Experimentally, unstrained BaTiO3 (P4mm) has an electron mass of 6.5 m_e. Calculations on rhombohedral BTO (under uniaxial strain of -3% in the [0001] direction) with GGA-PBEsol (remark: doubtful: the result may have an error that comes from the set-up or the analysis) yield a mean electron mass of 1.29 m_e.